DFT results

Q: What does DFT (r2SCAN) give for a Ga atom (bonded to 4 O; 3.87 Å from the defect) at an O vacancy holding two H (charge +2; as one H on metal and a hydroxyl; the missing O was bonded to 1 In, 1 Ga and 2 Zn; nearest metals Ga at 1.8 Å, In at 2.1 Å, Zn at 2.4 Å, Zn at 2.5 Å and In at 3.5 Å) in amorphous InGaZnO4 (cooled at 270 K/ps) (remark: not checked against measurements; a learned potential made the glass; without the cell's charged background, about 0.2 eV higher per unit of positive charge; with the core hole its sign may differ)?
A: The initial-state Ga 1s core-level binding energy shift relative to the Ga average in the defect-free film is 0.07 eV and the initial-state chemical shift of the Ga 1s XPS binding energy from the same atom's defect-free value is 0.04 eV.